PbPo [Fm-3m], (100) surface by r2SCAN+rVV10 => ionization energy 4.61 eV
CaH2 [Fm-3m], (111) surface by r2SCAN => ionization energy 4.07 eV
nickel manganese fluoride NiMnF₆ [No. 148], (011̄2) surface plane by r2SCAN+U => ionization energy 9.59 eV
BaLa4Ti4O15 [P-3c1], (0001) surface by r2SCAN => ionization energy 5.53 eV